Simulation summary

rev-vdW-DF2 predicts that atomic oxygen adsorbed on iridium (211) with oxygen preadsorbed at 9.1 atoms/nm² (supercell area of 1.09 nm²) (remark: this method missed its lab check on clean surfaces; the layer rearranges into a higher form than its reference, and a lower one may exist; the layer has a lower arrangement that the search missed; the search may have missed a lower arrangement of the layer) has an E_f (vs. H2O(g), H2(g)) of 1.25 eV and an adsorption energy relative to that on the clean surface (positive = destabilized) of 1.45 eV.